First-principles data

Compound & Symmetry & System & Functional & Remark & Result \\
\hline
monoclinic HfO2 & P21/c & Ca on Hf's site next to W on Hf's site, charge +1, spin 1/2, about C1 symmetry, nucleus: O with 2 Hf at 2.09 to 2.22 Å and 1 Ca at 2.27 Å, with the most spin & PBEsol on HSE06 geometries & this charge is never the stable one & isotropic ¹⁷O HFCC -19.7 MHz; axial component of the ¹⁷O hyperfine tensor, (A∥ − A_iso)/2 -80.1 MHz; nuclear quadrupole coupling constant of ¹⁷O -9.14 MHz; net unpaired spin inside the atomic Voronoi polyhedron 0.553 electrons \\
In-Zn-O in the amorphous phase (In:Zn at. ratio 1:2) & - & In atom (neighbours O at 2.11, 2.11, 2.14, 2.15 and 2.28 Å; nearest metal Zn at 3.05 Å; 2.43 Å from the defect) at an O vacancy (charge +2; the missing O was bonded to 2 In and 2 Zn; nearest metals In at 2.4 Å, In at 2.4 Å, Zn at 2.5 Å, Zn at 2.5 Å and Zn at 2.8 Å) & HSE06 ΔSCF on r2SCAN geometries & not checked against measurements; a learned potential made the glass; includes a lasting rearrangement of the glass; without the cell's charged background, about 0.2 eV higher per unit of positive charge & In 3d chemical shift in binding energy, referenced to the average of all In sites in the defect-free film 0.39 eV \\
amorphous 3:2:1 indium-gallium-zinc oxide & - & Ga atom (bonded to 4 O; 3.99 Å from the defect) at an O vacancy (charge +2; the missing O was bonded to 2 In, 1 Ga and 1 Zn; nearest metals Ga at 2.0 Å, In at 2.1 Å, Zn at 2.2 Å, In at 2.2 Å and In at 3.4 Å) & HSE06 on r2SCAN geometries & such values missed their lab check; a learned potential made the glass & ⁷¹Ga quadrupole coupling constant (C_Q) 10.5 MHz \\
clean Ti(0001) & - & surface Ti atom (bonded to H and 10 Ti; 0.2 Å below the adsorbate-free surface's top heavy atom) beside reacted acetylacetone (enol) (split into C5H7O (on Ti), O (on Ti) and H (on Ti)), at a coverage of 0.84/nm² & r2SCAN ΔSCF on r2SCAN+rVV10 geometries & its lab check passed, but had no case like this; other products may be lower & BE(Ti 2p3/2) relative to the Fermi edge with single-line experimental calibration 453.48 eV; Ti 2p3/2 core-level shift with respect to the substrate line -0.24 eV; Ti 2p3/2 BE shift from the substrate line (initial-state part only) -0.13 eV; final-state relaxation term in BE(Ti 2p3/2) − BE(substrate Ti 2p3/2) -0.11 eV \\
gaseous ZrO(OH) & - & name: hydroxooxozirconium & G0W0@ωB97X-D3(BJ)//ωB97X-D3(BJ) & not checked against measurements & binding energy of occupied level 1 counted down from the HOMO, degenerate levels counted once 6.8 eV; binding energy of occupied level 2 counted down from the HOMO, degenerate levels counted once 10.9 eV; binding energy of occupied level 3 counted down from the HOMO, degenerate levels counted once 11.3 eV; binding energy of occupied level 4 counted down from the HOMO, degenerate levels counted once 12.2 eV; binding energy of occupied level 5 counted down from the HOMO, degenerate levels counted once 12.5 eV; binding energy of occupied level 6 counted down from the HOMO, degenerate levels counted once 16.6 eV \\
interstitial H in amorphous In-Sn-Zn oxide (In:Sn:Zn = 3:1:2) & - & mean over samples & HISS + transition-state theory with r2SCAN prefactors & a learned potential made the glass; the activation energy is too high, to judge by measurements on In-Ga-Zn oxides & diffusion activation energy of the defect (charge state +1, 100–400 °C) 1.16 eV \\
wz-AlN:Li,Ta with 4.17% Li and 4.17% Ta as percentages of all cation sites & - & stress-free, one Al₄₄Li₂Ta₂N₄₈ SQS, homogeneous ferroelectric reversal along the path through the layered-hexagonal nonpolar reference & r²SCAN & not checked against measurements & polarization switching barrier 168.0 meV per formula unit; end-point energy difference of the switching path (final minus initial) at fixed dopant arrangement 4.8 meV per formula unit; spontaneous polarization Ps (half the switched charge along c) 130.7 μC/cm2 \\
In_Hf near the a-HfO₂/a-InGa₃Zn₂O₈ interface & - & at a depth of 2.2 Å in amorphous HfO₂ from interface 2, 6-fold coordinated by O & TASK & one site in one model; one charge is only metastable; the glass itself may hold the carrier; the same calculation in HSE06 missed its lab check & 0/-1 trap level above the valence band edge of amorphous InGa₃Zn₂O₈ -0.01 eV \\